Calculated properties

aqueous [Cd(C2H7NO)(OH)(H2O)4]⁺, octahedral, singlet, ligand bound by 1 amine N, protonated at alcohol O; ligand, in any protonation state: ethanolamine
functional: ωB97M-V/SMD//B3LYP-D4 with no outer waters
intrinsic atomic orbital charge on Cd: 1.55 e
intrinsic atomic orbital charge on the ethanolamine ligand: 0.04 e
intrinsic atomic orbital charge on the hydroxide ligand: -0.73 e
mean intrinsic atomic orbital charge per water ligand: 0.03 e
intrinsic atomic orbital charge on the most positive H: 0.428 e

adsorbed aluminum cluster of 3 atoms on clean TaC(100), unreacted with the surface
functional: RPBE
remark: the same calculation in r2SCAN+rVV10 missed its lab check
energy of the heaped or upright form less the flat-lying form: 0.83 eV

Ru(0001) with no preadsorbed species, band of the Ru-O stretch of O bonded to C and Ru (2 modes per cell) at the reacting site before the step W(CO)5* → W(CO)4* + CO* (earlier: W(CO)6 dissociates at its bond to CO), cell covering 1.0 square nanometres
functional: rev-vdW-DF2
mean length of the stretching bonds: 2.202 Å

the transition state of the gas-phase protolysis Sn(NH2)Cl3 + NH3 → Sn(NH2)2Cl2 + HCl, singlet path
functional: ωB97X-D3(BJ)
magnitude of the imaginary frequency: 358 cm-1
total Hirshfeld charge on the first reactant's atoms: -0.12 e

isolated W(ads) on biaxially strained Rh(111) (ε = −3%, compressive)
functional: DFT (PBEsol)
remark: not checked against measurements
hopping diffusion barrier in the easiest direction: 0.369 eV

interstitial Zn near the amorphous-SiO2-on-amorphous-InGaZnO4 interface (model 2), 6.6 Å into the amorphous InGaZnO4 from interface 2, bonded to 4 O at charge +2
functional: HISS
remark: one site in one model; shallow levels aren't counted; includes a wider rearrangement of the stack; the defect moves or rebonds away from this site
stable charge across the gap of amorphous InGaZnO4: 2 e

the product complex of the gas-phase ligand exchange InH2(CH3) + BH3 → InH3 + BH2CH3, singlet
functional: ωB97X-D3(BJ)
entropy at 298 K and 1 bar relative to the separated reactants: -155.8 J/(mol K)
In-B distance (additional bond between the two reactants): 2.39 Å
In-B Mayer bond order (additional bond between the two reactants): 0.34
In-H distance (additional bond between the two reactants): 1.95 Å
In-H Mayer bond order (additional bond between the two reactants): 0.35
H-B distance (additional bond between the two reactants): 1.31 Å

the reaction Ti(N(CH3)2)3(Cp)* → Ti(cyclo[CCHCHCHCH])(N(CH3)2)3* + H* on Si-terminated C54-TiSi2(111) precovered with 8.8 Cl per nm², 1.82 nm² cell
functional: optB88-vdW//rev-vdW-DF2
remark: the same calculation in rev-vdW-DF2 missed its lab check on clean surfaces' barriers; the surface itself rearranges; the layer rearranges into a lower form than its reference; an adsorbed state may be short-lived; counts from the reactant's rearranged layer; the top may be too high, as its layer is in a higher form than the reactant's; may include a further rebuilding of the surface
activation barrier from the adsorbed reactant: 2.97 eV

the gas-phase ligand exchange MoO2I2 + Al(C2H5)3 → MoO2(C2H5)I + Al(C2H5)2I
functional: transition-state theory with Eckart tunneling on ωB97M-V//ωB97X-D3(BJ)
remark: not checked against measurements; overstated, as the saddle lies below the reactants
log10 of the rate constant in cm³ molecule⁻¹ s⁻¹ (100 °C, high-pressure limit): -12.3
log10 of the rate constant in cm³ molecule⁻¹ s⁻¹ (200 °C, high-pressure limit): -13.2
log10 of the rate constant in cm³ molecule⁻¹ s⁻¹ (300 °C, high-pressure limit): -13.8
log10 of the rate constant in cm³ molecule⁻¹ s⁻¹ (400 °C, high-pressure limit): -14.2

bare (110)-oriented tungsten surface, O atom (in C3NiO3; bonded to C, and to W of the surface; one of 2 alike) of the adsorbed product of the step Ni(CO)4 → Ni(CO)3* + CO*, θ = 0.88 nm⁻²
functional: r2SCAN ΔSCF on r2SCAN+rVV10 geometries
remark: not checked against measurements; the product may have lower forms
core-level O 1s binding-energy shift (relative to O bonded to C in gaseous Ni(CO)4, after adding the adsorbate-free surface's work function): -4.70 eV
initial-state part of the O 1s shift (relative to O bonded to C in gaseous Ni(CO)4, after adding the adsorbate-free surface's work function): -1.07 eV
final-state (screening) part of the O 1s shift (relative to O bonded to C in gaseous Ni(CO)4, after adding the adsorbate-free surface's work function): -3.63 eV

scandium at the Σ19 (116)[1-10] symmetric tilt boundary of body-centered cubic Mo, solute coverage of one atom per 0.61 nm²
functional: DFT (PBEsol)
remark: the same calculation in r2SCAN missed its lab check
segregation energy from a substitutional site in bulk Mo (negative if bound) (most stable site): -1.25 eV

non-crystalline In-Ga oxide of metal composition In:Ga = 1:1, Ga atom (bonded to 4 O; 3.91 Å from the defect) at an O vacancy holding one H (charge -1; as H on metal; the missing O was bonded to 4 In; nearest metals In at 2.0 Å, In at 2.1 Å, In at 2.3 Å, In at 2.4 Å and In at 3.8 Å)
functional: HSE06 on r2SCAN geometries
remark: such values missed their lab check; a learned potential made the glass; it may ionize in a larger cell; metals trap two of the electrons, and in HSE06 such forms are almost never as stable as charge +1
quadrupole coupling C_Q of ⁷¹Ga: -9.7 MHz

TiN(100) with each replaced N exchanged for 3 Cl, 2.8 per nm², starting from the bare surface, recoil ejection of TiCl2 from the surface, outward-normal kick to the whole TiCl2 group incl. shared ligands, 3 Ti-N and 5 Cl-Ti bonds to the surface, Ti 2.69 Å below the highest atom, 0.71 nm² cell, 0 K, one trajectory, 11.29 eV recoil
functional: r2SCAN molecular dynamics
gain in potential energy (at 376.16 fs): 7.00 eV

tantalum nitride (TaN) (space group Fm-3m, #225), freestanding 0.38-nm-thick (111)-oriented thin film, 3 atomic layers, symmetric Ta termination
functional: DFT (r2SCAN)
density of states at the Fermi level: 0.426 states/(eV atom)

gas-phase reaction RuCl3 → RuCl2 + Cl
functional: a collision-limit estimate on CCSD(T)//PBE0-D3(BJ)
remark: not checked against measurements; spin-orbit coupling is treated only roughly; the program warned about an electronic state
log10 of an upper bound on the high-pressure rate constant in s⁻¹ (200 °C): -9.9
log10 of an upper bound on the high-pressure rate constant in s⁻¹ (300 °C): -5.5
log10 of an upper bound on the high-pressure rate constant in s⁻¹ (400 °C): -2.4

aluminum nitride (AlN), substitutional As impurity at the Al site, overall spin moment 0 μB when the defect charge is +2, 1 μB when it is +1
functional: DFT (r2SCAN)
remark: one charge is never the lowest (negative U); from an extrapolated curve; such barriers missed their lab check, and real ones can be far lower
classical capture barrier from the configuration-coordinate curves (electron capture at charge +2): 0.18 eV